When MnNiAu in Cmcm is calculated with r2SCAN, the enthalpy of formation is -0.20 eV per atom.
We ran r²SCAN+rVV10 on Ac2NSBr in C2/m and found that its enthalpy of formation is -2.15 eV per atom.
We ran r2SCAN on Mn₃Si in I4/mmm, #139 and found that its enthalpy of formation is -0.28 eV per atom. Experimentally, Mn3Si (Fm-3m) has a formation enthalpy of -137 kJ/mol (298 K).
We ran r2SCAN on Li₄MnTi₃S₈ in R3̄m, #166 and found that its enthalpy of formation is -1.53 eV per atom.
We ran r2SCAN on Hg₂P₂O₇·2H₂O in P1̄, #2 and found that its enthalpy of formation is -1.47 eV per atom.
We ran r²SCAN+rVV10 on C₃H₈CuN₂O₄ in P2₁/c, #14 and found that its enthalpy of formation is -0.35 eV per atom.
We ran r²SCAN+U on KU(PO₄)₂ in R3̄, #148 and found that its enthalpy of formation is -2.82 eV per atom.
We ran r2SCAN on AgNb₁₄O₃₆ in Immm, #71 and found that its enthalpy of formation is -2.76 eV per atom.
When C₈H₆S₂ in P2₁/c, #14 is calculated with r²SCAN+rVV10, the enthalpy of formation is 0.07 eV per atom.
When ScMn₇Fe₅ in Cm, #8 is calculated with r2SCAN, the enthalpy of formation is 0.03 eV per atom.
We ran r2SCAN on ScZr₃Co₂ in Pmc2₁, #26 and found that its enthalpy of formation is -0.13 eV per atom.
When La2BiAs in P63/mmc is calculated with r²SCAN+rVV10, the enthalpy of formation is -1.48 eV per atom.
We ran r2SCAN on Fe₄Pt₅ in I4/mmm, #139 and found that its enthalpy of formation is -0.25 eV per atom.
When HfPtZn₂ in F4̄3m, #216 is calculated with r2SCAN, the enthalpy of formation is -0.61 eV per atom.
When Li₆HO(PO₄) in F4̄3m, #216 is calculated with r2SCAN, the enthalpy of formation is -2.05 eV per atom.
When Ti2PdN in P63/mmc is calculated with r2SCAN, the enthalpy of formation is -1.24 eV per atom.
We ran r2SCAN on CuPS₃ in C2/m, #12 and found that its enthalpy of formation is -0.24 eV per atom.
When Sc3HfSn2C2 in P3m1 is calculated with r2SCAN, the enthalpy of formation is -0.82 eV per atom.
When Sc2RhPt5 in Pbam is calculated with r2SCAN, the enthalpy of formation is -1.05 eV per atom.
When PdGa₂I₈ in C2/m, #12 is calculated with r²SCAN+rVV10, the enthalpy of formation is -0.46 eV per atom.
When Na₆SnO₅ in I4mm, #107 is calculated with r2SCAN, the enthalpy of formation is -1.63 eV per atom.
We ran r2SCAN on YPdP in Pnma and found that its enthalpy of formation is -1.38 eV per atom.
We ran r2SCAN on Au2MnGe in Pmma and found that its enthalpy of formation is -0.11 eV per atom.
We ran r2SCAN on Ba2InSn6 in P-3m1 and found that its enthalpy of formation is -0.43 eV per atom.